Simulation summary

formula  case  functional  remark  maximum depth d$_{max}$ of Ar below the topmost host atom (negative above it) [Å]  nearest approach of the impinging particle to any hydrogen atom [Å]  nearest approach of the impinging particle to any hafnium atom [Å]  nearest approach of the impinging particle to any nitrogen atom [Å]  nearest approach of the impinging particle to any oxygen atom [Å]  max. recoil energy (target O atoms) [eV]
monoclinic HfO$_2$(001) after amination, with bridging NH$_2$ (3.8 per nm²) and bridging OH (3.8 per nm²)  one impact of a neutral 25 eV Ar atom, along the surface normal, aiming point 0.1 Å from the uppermost Hf atom, trajectory missing H 1.2 Å above the top by 1.90 Å and N 0.4 Å above the top by 1.82 Å, 0 K slab  r2SCAN molecular dynamics  one trajectory, not a mean  -0.60  2.12  1.62  2.16  2.11  0.83